Simulation summary

r²SCAN predicts that AlCu2Ni [P4/mmm, No. 123] (on the lattice of TiCu2Al) has a resistivity times mean free path, ρλ (mean over directions) of 10.54 10⁻¹⁶ Ω m², a resistivity times mean free path, ρλ (in the basal plane) of 8.998 10⁻¹⁶ Ω m² and a resistivity times mean free path, ρλ (along c) of 16.00 10⁻¹⁶ Ω m².

GGA-PBEsol predicts that ZnRh2Ir [I-4m2, No. 119] has a resistivity times mean free path, ρλ (mean over directions) of 10.22 10⁻¹⁶ Ω m², a resistivity times mean free path, ρλ (in the basal plane) of 9.291 10⁻¹⁶ Ω m², a resistivity times mean free path, ρλ (along c) of 12.76 10⁻¹⁶ Ω m², a Poisson's ratio (Hill average) of 0.310, a longitudinal speed of sound in a polycrystal of 5.433 km/s and a transverse speed of sound in a polycrystal of 2.848 km/s.

GGA-PBEsol gives Ba2ZnIn [P4/mmm] a resistivity times mean free path, ρλ (mean over directions) of 20.88 10⁻¹⁶ Ω m², a resistivity times mean free path, ρλ (in the basal plane) of 26.84 10⁻¹⁶ Ω m², a resistivity times mean free path, ρλ (along c) of 14.46 10⁻¹⁶ Ω m², a Poisson's ratio (Hill average) of 0.233, a longitudinal speed of sound in a polycrystal of 2.925 km/s and a transverse speed of sound in a polycrystal of 1.726 km/s.

GGA-PBEsol gives AuPtTi2 [P4/mmm, No. 123] (on the lattice of Ti2PtPd) a resistivity times mean free path, ρλ (mean over directions) of 6.154 10⁻¹⁶ Ω m², a resistivity times mean free path, ρλ (in the basal plane) of 5.935 10⁻¹⁶ Ω m² and a resistivity times mean free path, ρλ (along c) of 6.644 10⁻¹⁶ Ω m².

GGA-PBEsol predicts that Cu2V [P6/mmm, No. 191] has a resistivity times mean free path, ρλ (mean over directions) of 16.20 10⁻¹⁶ Ω m², a resistivity times mean free path, ρλ (in the basal plane) of 33.64 10⁻¹⁶ Ω m², a resistivity times mean free path, ρλ (along c) of 7.954 10⁻¹⁶ Ω m², a Poisson's ratio (Hill average) of 0.296, a longitudinal speed of sound in a polycrystal of 6.067 km/s and a transverse speed of sound in a polycrystal of 3.265 km/s.

GGA-PBEsol gives TaHfN [P3m1, No. 156] a resistivity times mean free path, ρλ (mean over directions) of 24.81 10⁻¹⁶ Ω m², a resistivity times mean free path, ρλ (in the basal plane) of 28.03 10⁻¹⁶ Ω m², a resistivity times mean free path, ρλ (along c) of 20.18 10⁻¹⁶ Ω m², a Poisson's ratio (Hill average) of 0.272, a longitudinal speed of sound in a polycrystal of 5.330 km/s and a transverse speed of sound in a polycrystal of 2.985 km/s.

GGA-PBEsol gives ZnSc2La [P4mm, No. 99] a resistivity times mean free path, ρλ (mean over directions) of 15.99 10⁻¹⁶ Ω m², a resistivity times mean free path, ρλ (in the basal plane) of 13.49 10⁻¹⁶ Ω m², a resistivity times mean free path, ρλ (along c) of 25.38 10⁻¹⁶ Ω m², a Poisson's ratio (Hill average) of 0.288, a longitudinal speed of sound in a polycrystal of 4.137 km/s and a transverse speed of sound in a polycrystal of 2.258 km/s.

GGA-PBEsol gives AuLaBa2 [P4/mmm, No. 123] a resistivity times mean free path, ρλ (mean over directions) of 13.95 10⁻¹⁶ Ω m², a resistivity times mean free path, ρλ (in the basal plane) of 12.89 10⁻¹⁶ Ω m², a resistivity times mean free path, ρλ (along c) of 16.68 10⁻¹⁶ Ω m², a Poisson's ratio (Hill average) of 0.271, a longitudinal speed of sound in a polycrystal of 2.352 km/s and a transverse speed of sound in a polycrystal of 1.319 km/s.

GGA-PBEsol gives Au2Mo [Fd-3m, No. 227] (remark: doubtful: two programs disagree under PBEsol) a resistivity times mean free path, ρλ (mean over directions) of 9.968 10⁻¹⁶ Ω m².

GGA-PBEsol gives Ti2TaSn [P4/mmm] a resistivity times mean free path, ρλ (mean over directions) of 13.27 10⁻¹⁶ Ω m², a resistivity times mean free path, ρλ (in the basal plane) of 13.41 10⁻¹⁶ Ω m², a resistivity times mean free path, ρλ (along c) of 12.99 10⁻¹⁶ Ω m², a Poisson's ratio (Hill average) of 0.298, a longitudinal speed of sound in a polycrystal of 4.922 km/s and a transverse speed of sound in a polycrystal of 2.640 km/s.

N12 predicts that Co2IrNb [P4/mmm, No. 123] has a resistivity times mean free path, ρλ (mean over directions) of 9.544 10⁻¹⁶ Ω m², a resistivity times mean free path, ρλ (in the basal plane) of 10.13 10⁻¹⁶ Ω m², a resistivity times mean free path, ρλ (along c) of 8.551 10⁻¹⁶ Ω m², a Poisson's ratio (Hill average) of 0.278, a longitudinal speed of sound in a polycrystal of 5.956 km/s and a transverse speed of sound in a polycrystal of 3.302 km/s.

GGA-PBEsol gives ordered Ta0.5Nb0.5V2 [F-43m, No. 216] a resistivity times mean free path, ρλ (mean over directions) of 8.159 10⁻¹⁶ Ω m², a Poisson's ratio (Hill average) of 0.425, a longitudinal speed of sound in a polycrystal of 5.256 km/s, a transverse speed of sound in a polycrystal of 1.897 km/s and an elastic Debye temperature of 262.1 K.

GGA-PBEsol gives YZnGa2 [P4/mmm] a resistivity times mean free path, ρλ (mean over directions) of 14.25 10⁻¹⁶ Ω m², a resistivity times mean free path, ρλ (in the basal plane) of 15.04 10⁻¹⁶ Ω m², a resistivity times mean free path, ρλ (along c) of 12.90 10⁻¹⁶ Ω m², a Poisson's ratio (Hill average) of 0.210, a longitudinal speed of sound in a polycrystal of 4.817 km/s and a transverse speed of sound in a polycrystal of 2.919 km/s.

GGA-PBEsol gives AlWN2 [P3m1, No. 156] a resistivity times mean free path, ρλ (mean over directions) of 11.80 10⁻¹⁶ Ω m², a resistivity times mean free path, ρλ (in the basal plane) of 16.15 10⁻¹⁶ Ω m², a resistivity times mean free path, ρλ (along c) of 7.672 10⁻¹⁶ Ω m², a Poisson's ratio (Hill average) of 0.322, a longitudinal speed of sound in a polycrystal of 6.577 km/s and a transverse speed of sound in a polycrystal of 3.374 km/s.

GGA-PBEsol predicts that PdWTiHf [P4mm, No. 99] has a resistivity times mean free path, ρλ (mean over directions) of 11.07 10⁻¹⁶ Ω m², a resistivity times mean free path, ρλ (in the basal plane) of 9.312 10⁻¹⁶ Ω m², a resistivity times mean free path, ρλ (along c) of 17.81 10⁻¹⁶ Ω m², a Poisson's ratio (Hill average) of 0.338, a longitudinal speed of sound in a polycrystal of 4.554 km/s and a transverse speed of sound in a polycrystal of 2.253 km/s.

GGA-PBEsol predicts that Rh3Ru [P4/mmm, No. 123] has a resistivity times mean free path, ρλ (mean over directions) of 3.832 10⁻¹⁶ Ω m², a resistivity times mean free path, ρλ (in the basal plane) of 3.573 10⁻¹⁶ Ω m², a resistivity times mean free path, ρλ (along c) of 4.482 10⁻¹⁶ Ω m², a Poisson's ratio (Hill average) of 0.245, a longitudinal speed of sound in a polycrystal of 6.657 km/s and a transverse speed of sound in a polycrystal of 3.869 km/s.